- reaction Ru(PhEt)(chd)(g) + 35/4 O2(g) → Ru(s) + C6H6(g) + 8 CO2(g) + 9/2 H2(g) + 3/2 H2O(g), PhEt: ethylbenzene, chd: 1,3-cyclohexadiene: r²SCAN+rVV10//rev-vdW-DF2 (remark: this method missed its lab check, putting depositions too far uphill) electronic energy change of the reaction, ΔE -34.27 eV, reaction free energy ΔG(T = 200 °C, p_i = 1 bar for each gas) -37.96 eV, reaction free energy ΔG(T = 300 °C, p_i = 1 bar for each gas) -38.59 eV, reaction free energy ΔG(T = 400 °C, p_i = 1 bar for each gas) -39.24 eV
- monoclinic ZrO2 [#14], Cl_O–La_Zr pair, charge 0, on the O site with 3 Zr at 2.05 to 2.16 Å, atom: Zr with 6 O at 2.05 to 2.30 Å and 1 Cl at 2.46 Å, 2.5 Å from the defect: HSE06 ΔSCF on r²SCAN geometries (remark: such values missed their lab check, which had only other elements) Zr 3d core-level shift relative to the perfect crystal 0.03 eV
- In-Ga-Zn oxide (amorphous, 3:2:1 metal atomic ratio), O atom (bonded to 3 In and 1 Ga at 2.00 to 2.19 Å), pristine, quenched model 6: HSE06 on r²SCAN geometries (remark: such values missed their lab check; a learned potential made the glass; the sign means little, as η is near 1) ¹⁷O NMR quadrupolar coupling parameter C_Q 3.40 MHz
- gaseous OsBr3, name: osmium tribromide: G0W0@ωB97X-D3(BJ)//ωB97X-D3(BJ) (remark: not checked against measurements) ionization energy of occupied level 13, counted from the highest, degenerate levels grouped 12.7 eV, ionization energy of occupied level 14, counted from the highest, degenerate levels grouped 12.8 eV, ionization energy of occupied level 15, counted from the highest, degenerate levels grouped 13.4 eV, ionization energy of occupied level 16, counted from the highest, degenerate levels grouped 13.9 eV, ionization energy of occupied level 17, counted from the highest, degenerate levels grouped 13.9 eV, ionization energy of occupied level 18, counted from the highest, degenerate levels grouped 14.0 eV